AlMe3 adsorbed on bare bixbyite In2O3(111), undissociated, 0.56 molecules/nm² by RPA@PBEsol//r²SCAN+rVV10 (remark: not checked against measurements; counts from the monomer, though the vapour can be largely dimers; at best metastable, as a reacted form is lower in r2SCAN+rVV10) => adsorption energy, negative when adsorption is favourable -2.13 eV
HfCl4 adsorbed on amorphous SiO2 with 4.1 Si-CH3 per nm², coverage 0.69 per nm², intact by ωB97M-V//r²SCAN+rVV10 (remark: not checked against measurements; one small patch, and a learned potential made the glass; at best metastable, as a reacted form is lower in r2SCAN+rVV10) => adsorption energy, negative when adsorption is favourable -1.07 eV
MoO2(acac)2 adsorbed on Mo(110), acac: acetylacetonate by optB88-vdW//rev-vdW-DF2 (remark: the same calculation in rev-vdW-DF2 missed its lab check; some starts fell apart, so it may be short-lived) => surface binding energy of the adsorbate, Eb (negative if bound) -5.95 eV, formation energy w.r.t. Mo(s) + CH4(g) + H2O(g) + H2(g) 3.68 eV
SiCl3I/NiSi(111) with mixed Ni/Si termination by optB88-vdW//rev-vdW-DF2 (remark: the same calculation in rev-vdW-DF2 missed its lab check) => surface binding energy of the adsorbate, Eb (negative if bound) -0.67 eV, E_form using HCl, SiH4, HI and H2 gases as references -3.76 eV
pyrrole adsorbed on amorphous Al2O3 with 7.2 OH per nm², undissociated, 0.90 molecules/nm² by ωB97M-V//r²SCAN+rVV10 (remark: not checked against measurements; one small patch, and a learned potential made the glass; the surface is metastable, as it has a lower form; a bond of the surface opens) => adsorption energy, negative when adsorption is favourable -1.00 eV
CO2 adsorbed on monolayer WSe2 (freestanding), undissociated, 0.66 molecules/nm² by r²SCAN+rVV10 (remark: not checked against measurements) => adsorption energy, negative when adsorption is favourable -0.18 eV
EtOH adsorbed on bare anatase TiO2(101), undissociated, 0.86 molecules/nm² by RPBE-D3//r²SCAN+rVV10 => adsorption energy, negative when adsorption is favourable -1.02 eV
trimethyl(pyrrolidino)silane adsorbed on bare RuO2(110), coverage 0.85 per nm², intact by rev-vdW-DF2 (remark: the same calculation in r2SCAN+rVV10 missed its lab check; at best metastable, as a reacted form is lower in r2SCAN+rVV10) => adsorption energy, negative when adsorption is favourable -1.63 eV
H2S on hydroxylated rutile SnO2 (110) with 4.7 on-top OH and 4.7 bridging OH groups per nm², undissociated, 0.78 molecules/nm² by r²SCAN+rVV10 (remark: not checked against measurements; depends on the slab's thickness) => adsorption energy, negative when adsorption is favourable -0.37 eV
CHF3 adsorbate on a hydroxylated monoclinic HfO2(-111) surface with terminal and bridging OH coverages of 2.3 and 2.3 per nm², respectively, undissociated, 0.76 molecules/nm² by RPBE-D3//r²SCAN+rVV10 (remark: not checked against measurements) => adsorption energy, negative when adsorption is favourable -0.41 eV
C2H4 adsorbed on Si(100)-(2×1), with one Cl on each dimer atom, coverage 0.85 per nm², intact by RPBE-D3//r²SCAN+rVV10 (remark: not checked against measurements; at best metastable, as a reacted form is lower in r2SCAN+rVV10) => adsorption energy, negative when adsorption is favourable -0.17 eV
SiH4 on hydroxylated h-La2O3(0001) (10.0 OH/nm²), undissociated, 0.83 molecules/nm² by RPA@PBEsol//r²SCAN+rVV10 (remark: not checked against measurements; one of several forms of this termination; the surface is metastable, as it has a lower form) => adsorption energy, negative when adsorption is favourable -0.16 eV